DFT results

## Ba2CaNBi in P4/mmm
PBE+D4 results
remark: doubtful: the cell and its end members may not have kept one structure
ΔE_mix vs. Pm-3m Ba3NBi and Pm-3m Ca3NBi: 55.01 meV/atom

## BaCa2NBi in P4/mmm
DFT (PBEsol) results
remark: doubtful: the cell and its end members may not have kept one structure
ΔE_mix vs. Pm-3m Ba3NBi and Pm-3m Ca3NBi: 86.27 meV/atom